Calculated properties

According to r2SCAN on r2SCAN+rVV10 geometries, an O atom (bonded to H and C; donating an H bond to O) of intact adsorbed acetylacetone (enol) on hydroxylated α-Al₂O₃(1-102) surface with 4.1 terminal and 4.1 bridging OH groups per nm² (adsorbate coverage of 0.82 per nm²) (remark: at best metastable, as a reacted form is lower) has a Bader charge of O (ground state) of -1.27 e, a Bader charge of O (with the core hole, counting its charge) of -0.77 e and an adsorbate's gain of Bader electrons with the core hole (which overstates the charge transfer) of 0.14. According to r2SCAN on r2SCAN+rVV10 geometries, an O atom (bonded to C, and to Hf of the surface; O-C 1.27 Å, O-surface Hf 2.20 Å) of intact adsorbed dicobalt hexacarbonyl tert-butylacetylene on clean m-HfO₂(-111) (adsorbate coverage of 0.76 per nm²) (remark: at best metastable, as a reacted form is lower) has a Bader charge of O (ground state) of -1.23 e, a Bader charge of O (with the core hole, counting its charge) of -0.74 e and an adsorbate's gain of Bader electrons with the core hole (which overstates the charge transfer) of 0.24. At the r2SCAN on r2SCAN+rVV10 geometries level, an O atom (bonded to Mo; accepting an H bond from N; one of 2 alike) of intact adsorbed MoO2Cl2 on AlN(10-10) fully covered with Al-NH₂ and N-H groups (one NH₂ per top Al, one H per top N) (adsorbate coverage of 1.08 per nm²) (remark: less sure, as electrons probably drifted into a level that the hole pulls down) shows a Bader charge of O (with the core hole, counting its charge) of -0.60 e and an adsorbate's gain of Bader electrons with the core hole (which overstates the charge transfer) of 0.24. At the DFT (r2SCAN) level, Y on Zr's site next to interstitial H in monoclinic ZrO2 in P21/c (charge 0) shows a Bader charge of O (one atom 1.1 Å from the defect's centre) of -1.38 e, a Bader charge of O (one atom 2.2 Å from the defect's centre, the lower in value of 2 sorts there) of -1.37 e, a Bader charge of O (one atom 2.2 Å from the defect's centre, the higher in value of 2 sorts there) of -1.31 e, a Bader charge of O (one atom 2.3 Å from the defect's centre) of -1.37 e, a Bader charge of O (one atom 2.7 Å from the defect's centre) of -1.32 e and a Bader charge of Zr (one atom 2.8 Å from the defect's centre) of 2.65 e. According to DFT (r2SCAN), F_O–V_Si in hafnon (hafnium silicate) (defect charge of -3) has a Bader charge of O (one atom 3.2 Å from the defect's centre) of -1.50 e, a Bader charge of Hf (one atom 3.2 Å from the defect's centre) of 2.68 e, a Bader charge of Si (one atom 3.3 Å from the defect's centre) of 3.19 e, a Bader charge of O (mean over 2 atoms 3.6 Å from the defect's centre) of -1.49 e, a Bader charge of Hf (mean over 3 atoms 3.9 Å from the defect's centre) of 2.66 e and a Bader charge of O (one atom 4.2 Å from the defect's centre) of -1.49 e. At the r2SCAN on r2SCAN+rVV10 geometries level, an O atom (bonded to C; one of 2 alike) of intact adsorbed dicobalt hexacarbonyl tert-butylacetylene on structurally distorted (100)-oriented cubic TaN with a bare surface (adsorbate coverage of 0.65 per nm²) (remark: the thin slab distorts; the surface is metastable, as it has a lower form; a lower magnetic state wasn't used; partly dissociated, with a bond stretched by over 18%) shows a Bader charge of O (ground state) of -1.16 e. According to r2SCAN on r2SCAN+rVV10 geometries, an O atom (in C5HF6O2; bonded to C, and to 2 Y of the surface) of reacted hexafluoroacetylacetone (enol) (split into C5HF6O2 (on Y) and H (on O)) on C-type (bixbyite) Y₂O₃(111) without adsorbates (adsorbate coverage of 0.52 per nm²) (remark: other products may be lower) has a Bader charge of O (ground state) of -1.23 e. At the DFT (r2SCAN) level, C_O–Sc_Hf in HZO in Pc, No. 7 (+1 charge state, polar o-phase, Hf and Zr ordered on alternate (001) planes, O site with O–Hf = 2.04–2.13 Å (×2) and O–Zr = 2.17 Å (×1)) (remark: the ground state's spin is unsure) shows a Bader charge of O (one atom 5.1 Å from the defect's centre) of -1.33 e, a Bader charge of Zr (one atom 5.4 Å from the defect's centre) of 2.67 e and a Bader charge of O (one atom 6.0 Å from the defect's centre) of -1.32 e. At the DFT (r2SCAN) level, F_O–Y_Ge in α-quartz germanium dioxide (charge 0, atom: O with 1 Ge at 1.71 Å and 1 Y at 2.08 Å, 2.1 Å from the defect) shows a Bader charge of O (ground state) of -1.29 e and a change in the Bader charge of O (from the perfect crystal) of -0.03 e. At the r2SCAN on r2SCAN+rVV10 geometries level, an O atom (bonded to H and C; donating an H bond to O) of intact adsorbed 2,2,6,6-tetramethyl-3,5-heptanedione (enol) on clean Cu(111) (adsorbate coverage of 0.67 per nm²) shows a Bader charge of O (ground state) of -1.24 e, a Bader charge of O (with the core hole, counting its charge) of -0.79 e and an adsorbate's gain of Bader electrons with the core hole (which overstates the charge transfer) of 0.60. According to r2SCAN on r2SCAN+rVV10 geometries, an O atom (in C2H6InO3; bonded to 2 O) of the adsorbed product of the step O-InMe2* + O3 → O-InMe(CH2-OOOH)* (earlier: InMe3 binds at O-H and loses Me as CH4) on hydroxylated bixbyite In2O3(111), with 3.4 bridging OH per nm² (coverage 0.56 per nm²) (remark: the product may have lower forms; less sure, as electrons probably drifted into a level that the hole pulls down) has a Bader charge of O (with the core hole, counting its charge) of -0.09 e and an adsorbate's gain of Bader electrons with the core hole (which overstates the charge transfer) of 0.30. At the r2SCAN on r2SCAN+rVV10 geometries level, a surface O atom (bonded to 5 Mg, and to Cl of the adsorbate; 0.2 Å above the adsorbate-free surface's top heavy atom) beside intact adsorbed ClF3 on bare MgO(100) (coverage 0.71 per nm²) (remark: at best metastable, as a reacted form is lower) shows a Bader charge of O (ground state) of -1.27 e. According to r2SCAN on r2SCAN+rVV10 geometries, an O atom (bonded to C and Si) of intact adsorbed Si(nPr)(OMe)3 on Ru(0001)-p(2×2)-O (θ = 1/4, hcp sites) (adsorbate coverage of 0.57 per nm²) has a Bader charge of O (ground state) of -1.39 e, a Bader charge of O (with the core hole, counting its charge) of -0.79 e and an adsorbate's gain of Bader electrons with the core hole (which overstates the charge transfer) of 0.26. At the r2SCAN on r2SCAN+rVV10 geometries level, an O atom (bonded to 2 H, and to Ga of the surface) of intact adsorbed H2O on bare GaAs(110) (coverage 0.74 per nm²) shows a Bader charge of O (ground state) of -1.25 e, a Bader charge of O (with the core hole, counting its charge) of -1.01 e and an adsorbate's gain of Bader electrons with the core hole (which overstates the charge transfer) of 0.36. At the r2SCAN on r2SCAN+rVV10 geometries level, a surface O atom (bonded to Si, and to Cu of the adsorbate; 0.4 Å below the adsorbate-free surface's top heavy atom) beside the adsorbed product of the step O-Cu(hfac)* + HCOOH → O-Cu(O2CH)* + Hhfac (earlier: Cu(hfac)2 binds at O-H and loses hfac as Hhfac) on α-cristobalite SiO₂(101) slab with single (Q3) silanols at a coverage of 4.9 nm⁻² (adsorbate coverage of 0.61 per nm²) (remark: the product may have lower forms) shows a Bader charge of O (ground state) of -1.44 e and a Bader charge of O (with the core hole, counting its charge) of -0.83 e. At the DFT (r2SCAN) level, Ge_La–N_O in hexagonal lanthanum oxide (charge 0, on the O site with 4 La at 2.37 to 2.45 Å, atom: O with 1 Ge at 1.81 Å and 3 La at 2.57 to 2.71 Å, 1.8 Å from the defect) shows a Bader charge of O (ground state) of -1.35 e and a change in the Bader charge of O (from the perfect crystal) of 0.02 e.